DFT results

Formula, Space group, Theory, Result
LiMnFeO4, Imma, r2SCAN+U, Li RMS displacement per axis at 298 K 0.103 Å; Mn RMS displacement per axis at 298 K 0.058 Å; Fe RMS displacement per axis at 298 K 0.070 Å; O RMS displacement per axis at 298 K 0.070 Å
CuK3S2, "R-3c, no. 167", r2SCAN+rVV10, K RMS displacement per axis at 298 K 0.161 Å; Cu RMS displacement per axis at 298 K 0.143 Å; S RMS displacement per axis at 298 K 0.149 Å
Bi2SSe2, "R3m, no. 160", r2SCAN+rVV10, Bi RMS displacement per axis at 298 K 0.114 Å; Se RMS displacement per axis at 298 K 0.106 Å; S RMS displacement per axis at 298 K 0.111 Å
FrLaF4, Pnma, r2SCAN, Fr RMS displacement per axis at 298 K 0.121 Å; La RMS displacement per axis at 298 K 0.084 Å; F RMS displacement per axis at 298 K 0.119 Å
Mg2N3Ta, "C2/c, no. 15", r2SCAN, Mg RMS displacement per axis at 298 K 0.071 Å; Ta RMS displacement per axis at 298 K 0.055 Å; N RMS displacement per axis at 298 K 0.067 Å
gamma-tantalum oxide nitride, -, r2SCAN, Ta RMS displacement per axis at 298 K 0.057 Å; O RMS displacement per axis at 298 K 0.088 Å; N RMS displacement per axis at 298 K 0.072 Å
OSbYZn, "P4/nmm, no. 129", r2SCAN, Y RMS displacement per axis at 298 K 0.087 Å; Zn RMS displacement per axis at 298 K 0.131 Å; Sb RMS displacement per axis at 298 K 0.116 Å; O RMS displacement per axis at 298 K 0.088 Å
tetragonal bismuth(III) oxyiodide, -, r2SCAN+rVV10, Bi RMS displacement per axis at 298 K 0.102 Å; O RMS displacement per axis at 298 K 0.096 Å; I RMS displacement per axis at 298 K 0.112 Å
Ba4Mn3O12Sc, "R-3m, no. 166", r2SCAN+U, Ba RMS displacement per axis at 298 K 0.083 Å; Mn RMS displacement per axis at 298 K 0.063 Å; Sc RMS displacement per axis at 298 K 0.071 Å; O RMS displacement per axis at 298 K 0.085 Å
Bi2NiO6, "Pnnm, no. 58", r2SCAN+U, Bi RMS displacement per axis at 298 K 0.063 Å; Ni RMS displacement per axis at 298 K 0.071 Å; O RMS displacement per axis at 298 K 0.085 Å
Cl6Rb2Se, "Fm-3m, no. 225", r2SCAN+rVV10, Rb RMS displacement per axis at 298 K 0.169 Å; Se RMS displacement per axis at 298 K 0.124 Å; Cl RMS displacement per axis at 298 K 0.161 Å
CdO, P3m1, r2SCAN, Cd RMS displacement per axis at 298 K 0.129 Å; O RMS displacement per axis at 298 K 0.127 Å
Er4Rh7Sb6, Im-3m, r2SCAN, Er RMS displacement per axis at 298 K 0.084 Å; Rh RMS displacement per axis at 298 K 0.080 Å; Sb RMS displacement per axis at 298 K 0.071 Å
strontium tetrafluoroberyllate (SrBeF4), "P21/c, no. 14", r2SCAN, Sr RMS displacement per axis at 298 K 0.097 Å; Be RMS displacement per axis at 298 K 0.098 Å; F RMS displacement per axis at 298 K 0.124 Å
AuO2Sc, "R-3m, no. 166", r2SCAN, Au RMS displacement per axis at 298 K 0.091 Å; Sc RMS displacement per axis at 298 K 0.082 Å; O RMS displacement per axis at 298 K 0.079 Å
Na3ScSe6Y2, "C2/m, no. 12", r2SCAN+rVV10, Na RMS displacement per axis at 298 K 0.134 Å; Y RMS displacement per axis at 298 K 0.092 Å; Sc RMS displacement per axis at 298 K 0.095 Å; Se RMS displacement per axis at 298 K 0.093 Å
ν-dysprosium orthoborate, -, r2SCAN, Dy RMS displacement per axis at 298 K 0.065 Å; B RMS displacement per axis at 298 K 0.072 Å; O RMS displacement per axis at 298 K 0.086 Å
Ba6SSe3Te2, "C2/m, no. 12", r2SCAN+rVV10, Ba RMS displacement per axis at 298 K 0.108 Å; Te RMS displacement per axis at 298 K 0.105 Å; Se RMS displacement per axis at 298 K 0.110 Å; S RMS displacement per axis at 298 K 0.117 Å
Sc2S3, R-3, r2SCAN, Sc RMS displacement per axis at 298 K 0.088 Å; S RMS displacement per axis at 298 K 0.087 Å
Ba3GdRe2O9, P63/mmc, r2SCAN, Ba RMS displacement per axis at 298 K 0.094 Å; Gd RMS displacement per axis at 298 K 0.061 Å; Re RMS displacement per axis at 298 K 0.058 Å; O RMS displacement per axis at 298 K 0.107 Å
Fe2Ni, "Cmcm, no. 63", r2SCAN, Fe RMS displacement per axis at 298 K 0.069 Å; Ni RMS displacement per axis at 298 K 0.074 Å
GeLi2O4Rb2, "P-1, no. 2", r2SCAN, Rb RMS displacement per axis at 298 K 0.136 Å; Li RMS displacement per axis at 298 K 0.113 Å; Ge RMS displacement per axis at 298 K 0.087 Å; O RMS displacement per axis at 298 K 0.113 Å
B2MgO5Sr, "P21/c, no. 14", r2SCAN, Sr RMS displacement per axis at 298 K 0.087 Å; Mg RMS displacement per axis at 298 K 0.083 Å; B RMS displacement per axis at 298 K 0.082 Å; O RMS displacement per axis at 298 K 0.097 Å
CaO6PtTe, "P312, no. 149", r2SCAN, Ca RMS displacement per axis at 298 K 0.080 Å; Pt RMS displacement per axis at 298 K 0.059 Å; Te RMS displacement per axis at 298 K 0.061 Å; O RMS displacement per axis at 298 K 0.082 Å
CuF3, R-3c, r2SCAN, Cu RMS displacement per axis at 298 K 0.065 Å; F RMS displacement per axis at 298 K 0.095 Å
AgCdInS3, Cm, r2SCAN+rVV10, Ag RMS displacement per axis at 298 K 0.203 Å; Cd RMS displacement per axis at 298 K 0.152 Å; In RMS displacement per axis at 298 K 0.131 Å; S RMS displacement per axis at 298 K 0.140 Å
C15b MgNi4Pr, -, r2SCAN, Pr RMS displacement per axis at 298 K 0.078 Å; Mg RMS displacement per axis at 298 K 0.099 Å; Ni RMS displacement per axis at 298 K 0.081 Å
AlIn7Sb8, "F-43m, no. 216", r2SCAN+rVV10, In RMS displacement per axis at 298 K 0.127 Å; Al RMS displacement per axis at 298 K 0.117 Å; Sb RMS displacement per axis at 298 K 0.116 Å
potassium thioarsenite (K3AsS3), "P213, no. 198", r2SCAN+rVV10, K RMS displacement per axis at 298 K 0.161 Å; As RMS displacement per axis at 298 K 0.146 Å; S RMS displacement per axis at 298 K 0.150 Å
AgBi4F13, "I-4, no. 82", r2SCAN, Ag RMS displacement per axis at 298 K 0.158 Å; Bi RMS displacement per axis at 298 K 0.095 Å; F RMS displacement per axis at 298 K 0.116 Å
CrB-type YGe, Cmcm, r2SCAN, Y RMS displacement per axis at 298 K 0.074 Å; Ge RMS displacement per axis at 298 K 0.081 Å
rhombohedral BiFeO3, R3c, r2SCAN+U, Bi RMS displacement per axis at 298 K 0.085 Å; Fe RMS displacement per axis at 298 K 0.074 Å; O RMS displacement per axis at 298 K 0.090 Å